First-principles data

compound & space group & case & theory & cell volume per atom [Å3/atom] \\
\hline
NiIrCoRuSi8 & No. 25 & - & GGA-PBEsol & 14 \\
magnesium germanium nitride & No. 160 & (0001) plane strained biaxially by -1% & LDA & 11 \\